Calculated properties

## As₄GeS₃Y₈ (space group R3̄m), As_S⁰, 32-atom cell, from the pure elements
HSE06 hybrid DFT results
remark: doubtful: it includes the strain energy of another functional's geometry
defect formation enthalpy ΔHf: 0.91 eV

## O₄PtSn (space group I4₁md), N_O (next to 1 Pt and 2 Sn), 1 in 16
HSE06 hybrid DFT results
computed largest energy gap near the Fermi level: 2.483 eV
computed energy of the lowest unoccupied state relative to the highest occupied state: 2.483 eV
net spin magnetisation per cell: 1 Bohr magnetons
largest single-site spin moment (m_max): 0.691 Bohr magnetons